Calculated properties

free-standing (100) slab of polar orthorhombic (Pca21) ZrO₂ with 6 cation layers, polar axis c, with 1 × (3 O replaced by 2 N) on each face per 26 Å² cell / HSE06 on r2SCAN+rVV10 geometries (remark: not checked against measurements; the bare film is only metastable) / reaction energy per 3 O replaced by 2 N in the bare film, consuming NH₃ and releasing H₂O (negative if favorable) 4.883 eV / ionisation energy change ΔIE from the bare film (bulk band-edge reference, two-face average) 0.22 eV
free-standing HfO₂ slab (parent phase: tetragonal P42/nmc, orientation: (101), cation layers: 5), indexed on a 3.6 × 3.6 × 5.2 Å cell, with 1 NH3 taken up on each face per 45 Å² cell / r2SCAN+rVV10 (remark: not checked against measurements; the bare film is only metastable; it may have no barrier to the lower form; only metastable) / reaction energy per NH₃ taken up by the bare film (negative if exothermic) -1.430 eV
free-standing (100) slab of polar orthorhombic (Pca21) Hf₀.₅Zr₀.₅O₂ with 6 cation layers, polar axis c, Hf and Zr in alternate planes, with 2 HF taken up on each face per 26 Å² cell / HSE06 on r2SCAN+rVV10 geometries (remark: not checked against measurements; the bare film is only metastable) / reaction energy per HF taken up by the bare film (negative if exothermic) -1.795 eV